Computed values

When a S atom occupying a Si lattice site in 4H-carborundum (4H host, defect with charge +2 and trigonal C3v symmetry) is calculated with r2SCAN, the average distance between the defect S atom and 4 neighboring C atoms is 1.801 Å and the net μ_spin is 0 μ_B.